DFT results

crystal & system & theory & remark & result \\
\hline
fluorine-terminated m-ZrO$_{2}$($\bar{1}$11) with a F surface density of 18.0 nm⁻² & ligand transfer F* + GeCl4 → Cl* + GeFCl3, which hands Cl to a top Zr atom (originally bonded to 5 F and 3 O), 1.33 nm² surface cell & r²SCAN+rVV10 & the starting site has a lower form; the surface is metastable, as it has a lower form & length of the newly formed Cl-Zr bond in the product 2.36 angstrom \\
Co(iPr-amd)2 adsorbed on Si-terminated CoSi2(111) & iPr-amd: N,N'-diisopropylacetamidinate & rev-vdW-DF2 & - & ΔE$_{ZPE}$ upon adsorption 0.07 eV; net Bader charge of the adsorbate -0.81 e; adsorbate-induced work function change, one adsorbate per 1.49 nm² -1.70 eV; ω$_{max}$ of the adsorbate (harmonic) 3067 cm-1 \\
amorphous In-Ga-Zn oxide (In:Ga:Zn = 1:3:6) & Zn atom (bonded to 4 O at 1.95 to 2.01 Å), defect-free, quenched sample 2 & HSE06 on r²SCAN geometries & such values missed their lab check; a learned potential made the glass & ⁶⁷Zn C_Q 19.8 MHz \\
Mo_W–H_ad complex in free-standing monolayer 2H-WS$_{2}$ & - & rev-vdW-DF2 & not checked against measurements & binding energy of the complex (neutral pair from neutral constituents, energy released on pairing) 0.17 eV \\
Br atom transfer from adsorbed Al(CH$_{3}$)BrCl to the Al-terminated Al$_{3}$Ta(110) surface, leaving Al(CH$_{3}$)Cl* & - & harmonic transition-state theory on r²SCAN+rVV10//rev-vdW-DF2 & the same calculation in rev-vdW-DF2 missed its lab check on barriers & lg(k$_{fwd}$/s⁻¹) at 200 °C 7.6; lg(k$_{fwd}$/s⁻¹) at 300 °C 8.5; lg(k$_{fwd}$/s⁻¹) at 400 °C 9.1; log10(k$_{rev}$/s⁻¹) at 300 °C, per site at unit coverages 11.8; log10 of the fraction of gas-phase collisions with the surface that lead to reaction at 300 °C 0.0 \\
otherwise clean Si(001)-2×1 & band of the bend of GeH bonded to three Si (2 modes per cell) at the reacting site before the step Cl* + H* → HCl(g) (at neighbouring atoms of two dimers in one row (Si-Cl and Ge-H)), 2.4 nm² cell & r²SCAN+rVV10 & - & intensity-weighted band centre (harmonic) 567 cm-1; harmonic frequency ω of the deuterated analog (D for H) 404 cm-1 \\
the reaction MoOI2* → MoI2* + O* on Si-terminated hexagonal MoSi2(10-11) & - & rev-vdW-DF2 & this method puts whole depositions too far uphill & ΔE$_{r}$ (each adsorbed species calculated separately) 0.31 eV \\
wurtzite-type GaN with calcium substituted on 16.7% and silicon on 16.7% of the cation sites & fully relaxed Ga$_{32}$Ca$_{8}$Si$_{8}$N$_{48}$ supercell, one special quasi-random structure & r²SCAN+rVV10 & not checked against measurements & longitudinal wave velocity along the c axis at constant electric displacement 7.62 km/s \\
amorphous Ga-Zn oxide (Ga:Zn = 2:1) & O atom (bonded to 2 Ga and 1 Zn; to 2 Ga and 2 Zn without the defect; 2.84 Å from the defect) at an O vacancy holding one H (charge -1; as H on metal; the missing O was bonded to 2 Ga and 1 Zn; nearest metals Ga at 1.3 Å, Ga at 2.0 Å, Zn at 2.1 Å, Ga at 3.1 Å and Ga at 3.3 Å) & r2SCAN & such values missed their lab check; a learned potential made the glass; metals trap two of the electrons, and in HSE06 such forms are almost never as stable as charge +1 & ¹⁷O C_Q 5.02 MHz; asymmetry parameter of the nuclear quadrupole interaction 0.58 \\
an O vacancy holding one H in amorphous InGaZnO4 (cooled at 3 K/ps) & charge +1, with H bonded to In at 1.95 Å, In at 2.02 Å, and 2.57 Å from the nearest O & r2SCAN & a learned potential made the glass; this method's wavenumbers just missed their lab check & highest harmonic wavenumber of H 1343 cm-1; q$_{Bader}$(H) -0.50 e \\
(C2H5)C5H5(a) → (C2H5)C5H4(a) + H(a) on rhodium (211) & EtCpH: 1-ethylcyclopentadiene & RPBE//rev-vdW-DF2 & not checked against measurements & ΔE$_{r}$ (each adsorbed species calculated separately) -0.23 eV \\
the gas-phase dissociative ionization e⁻ + GaH(NEtMe) → GaH + NEtMe⁺ (rearranged) + 2 e⁻ & - & B2GP-PLYP-D3(BJ)//ωB97X-D3(BJ) & not checked against measurements & 0 K thermochemical threshold energy 6.88 eV \\
Ti monovacancy on the mixed Si–Ti termination of C49-phase TiSi$_{2}$(001) & bulk-truncated surface & PBEsol + transition-state theory with r²SCAN vibrations & the same calculation in r2SCAN missed its lab check on pure metals' adatoms; a lower path may exist; a lower form of the defect may exist; this ideal face wouldn't be stable in equilibrium & log10 of the defect diffusivity along [100] in cm²/s at 300 °C -23.1 \\
a free-standing (101) film of 8 cation layers cut from polar orthorhombic (Pmn21) HfO2 & indexed on a 3.4 × 5.1 × 3.8 Å cell, bare, faces named by its polarization as cut & r²SCAN+rVV10 & not checked against measurements; the film left that phase as it relaxed, and what it became depends on the search & mean M–(μ_2-O) bond distance on the face with positive bound charge 2.01 angstrom; mean Bader partial charge on oxygen atoms bridging 2 cations at the face toward which the polarization points -1.27 e; mean M–(μ_3-O) bond distance on the face with positive bound charge 2.08 angstrom; mean Bader partial charge on oxygen atoms bridging 3 cations at the face toward which the polarization points -1.31 e \\
a 2-atom Ru cluster on α-cristobalite SiO2(101) with 4.9 single silanols per nm² & lowest form found, unreacted with the surface & rev-vdW-DF2 & the same calculation in r2SCAN+rVV10 missed its lab check; rests on an intact structure that is metastable against reacting with the surface & formation energy per atom relative to the bulk metal 4.71 eV; average binding energy per atom of the supported cluster, free-atom reference (positive = bound) 2.45 eV \\
wurtzite AlN containing 41.7 at.% scandium relative to total cations & fully relaxed Al$_{28}$Sc$_{20}$N$_{48}$ supercell, one special quasi-random structure & PBEsol & - & unit-cell dimension a 3.318 angstrom; unit-cell parameter c 4.930 angstrom \\
reaction cyclo[CH2CH2CH2CH2CH2]* → cyclo[CH2CH2CH2CH2CH]* + H* on Al-terminated γ-TiAl(110) & - & rev-vdW-DF2 & not checked against measurements & ΔE$_{r}$ (each adsorbed species calculated separately) 0.18 eV \\
Ni(EtCp)2 adsorbed on Ni/Si-terminated NiSi(111) & - & rev-vdW-DF2 & this method missed its lab check on binding energies & harmonic-oscillator adsorption free energy at 10 Pa, 200 °C -0.51 eV; harmonic-oscillator adsorption free energy at 10 Pa, 300 °C -0.18 eV; harmonic-oscillator adsorption free energy at 10 Pa, 400 °C 0.16 eV \\
β-silicon nitride & interstitial C atom, charge +3, Cs symmetry, local vibrational mode: the 2nd highest of 3 & r2SCAN & - & harmonic wavenumber 1218 cm-1; harmonic frequency with ¹³C substituted for ¹²C at the defect C atom 1189 cm-1; harmonic frequency ω with nitrogen-15 substituted for one nitrogen-14 atom at a distance of 1.42 Å from the defect's carbon 1210 cm-1 \\
gaseous Al(PH3) & name: (phosphine)aluminium & binary-encounter-Bethe (BEB) theory on Hartree-Fock orbitals with an ωB97M-V threshold & not checked against measurements & maximum total electron-impact ionization cross section 10.5 Å²; electron energy at the peak of the ionisation cross section 44 eV \\
polar orthorhombic (Pca21) HfO$_{2}$ with Co on 3.12% of the cation sites and compensating vacancies on 1.56% of the O sites & zero stress, single Hf$_{31}$CoO$_{63}$ SQS, lowest-energy unconstrained switching path found, 32 f.u. reversed & r2SCAN & not checked against measurements & energy barrier for polarization reversal 61.4 meV per formula unit \\
Si0.5Ge0.5(100)-(2×1), with one H on each dimer atom, then modified (H replaced by Cl: 6.5 per nm²) & recoil ejection of Cl from the surface, 1.22 nm² slab at 0 K, outermost Cl with 1 bond to substrate Ge, launched at 4.014 eV along the outward normal, single run & r²SCAN molecular dynamics & - & atomic-sphere-projected spin magnetic moment of the chlorine at 13.19 fs into the trajectory 0.00 μ_B; atomic-sphere-projected spin magnetic moment of the chlorine at 25.17 fs into the trajectory 0.00 μ_B; atomic-sphere-projected spin magnetic moment of the chlorine at 43.24 fs into the trajectory 0.00 μ_B; atomic-sphere-projected spin magnetic moment of the chlorine at 66.26 fs into the trajectory 0.44 μ_B; atomic-sphere-projected spin magnetic moment of the chlorine at 94.08 fs into the trajectory 0.50 μ_B \\
initially bare NiAl(110), after adsorbing 8.7 I per nm² & removal of one surface atom as Ni(g), 0.92 nm² cell & RPBE//r²SCAN+rVV10 & not checked against measurements; a rebuilt layer, which a real surface needn't reach; an upper bound & minimum removal energy over the sites sampled, any ligands coming from the surface 4.69 eV \\
formation of cyclo[CH$_{2}$CH$_{2}$CH$_{2}$CH$_{2}$CH]* and H* from cyclo[CH$_{2}$CH$_{2}$CH$_{2}$CH$_{2}$CH$_{2}$]* on the Mo(321) facet & - & RPBE//rev-vdW-DF2 & - & apparent activation energy relative to the gas-phase reactant 0.77 eV \\
gas-phase dissociative electron attachment e⁻ + SiMe2(SMe) → SiMe2 + SMe⁻ & - & B2GP-PLYP-D3(BJ)//ωB97X-D3(BJ) & not checked against measurements & 0 K thermochemical threshold energy 1.01 eV \\
elementary step NH$_{3}$* → NH$_{2}$* + H* on the Si-terminated (210) surface of TiSi (cell with b < c < a) & - & RPBE//rev-vdW-DF2 & - & forward activation barrier from the adsorbed reactant 1.34 eV; apparent activation energy relative to the gas-phase reactant 0.57 eV \\
4H-SiC(0001) passivated with one OH group per surface silicon & band of the O-H stretch of weakly hydrogen-bonded OH bonded to Si (one mode per cell) at the reacting site after the step O-H* + SiMe3(NMe2) → O-SiMe3* + HNMe2, cell area 1.0 nm² & rev-vdW-DF2 & not checked against measurements; an idealized termination; the product may have lower forms & integrated IR absorption intensity per cell, polarised along the surface normal 15 km/mol \\
wurtzite aluminum nitride & complex of a N vacancy and O substituting for N, charge -1, spin 1/2, about Cs symmetry, nucleus: Al with 3 N at 1.92 to 1.93 Å and 1 Al at 2.61 Å, 2.61 Å from the atom with the most spin & r²SCAN on HSE06 geometries & the isotropic part lacks core polarization & ²⁷Al isotropic hyperfine coupling constant -55.6 MHz; axial hyperfine coupling constant b of ²⁷Al with A∥ = a + 2b 2.44 MHz \\
amorphous gallium-zinc oxide (1:2 Ga:Zn) & Ga atom (bonded to 4 O; 3.74 Å from the defect) at interstitial H (charge -1; as a hydroxyl; nearest metals Ga at 2.3 Å, Zn at 2.4 Å, Ga at 2.7 Å, Ga at 2.8 Å and Zn at 2.9 Å) & HSE06 on r²SCAN geometries & such values missed their lab check; a learned potential made the glass; metals trap two of the electrons, and in HSE06 such forms are almost never as stable as charge +1 & ⁷¹Ga C_Q 16.2 MHz \\
Ir(111), with a quarter layer of O in fcc hollows (2×2) & F atom (bonded to W, and to Ir of the surface; one of 2 alike) of intact adsorbed WF6, coverage 0.98 per nm² & r²SCAN+rVV10 & partly dissociated, with a bond stretched by over 18%; a bond of the surface opens & length of the F–W bond 2.18 angstrom; F–Ir(surf) bond length 2.05 angstrom; z coordinate relative to the highest non-hydrogen atom of the slab without adsorbate 0.8 angstrom \\
cubic gallium arsenide & As vacancy, charge 0, spin 1/2, about Cs symmetry, nucleus: Ga with 4 As at 2.45 to 2.46 Å, 4.14 Å from the atom with the most spin, mean of 2 alike & r²SCAN on HSE06 geometries & this charge is never the stable one; the isotropic part lacks core polarization; in a test radical the isotropic part was over 25% off the all-electron value & Fermi contact term for ⁶⁹Ga 142 MHz; dipolar hyperfine coupling T(⁶⁹Ga) (A∥ = A$_{iso}$ + 2T) 6.58 MHz \\
an isolated pair of neutral Sr and Xe atoms & lowest electronic state found, spin-unrestricted & scalar-relativistic r²SCAN & - & net number of unpaired electrons at 2.8 Å 0.00; net number of unpaired electrons at 3 Å 0.00; net number of unpaired electrons at 3.25 Å 0.00; net number of unpaired electrons at 3.5 Å 0.00; net number of unpaired electrons at 3.75 Å 0.00; net number of unpaired electrons at 4 Å 0.00 \\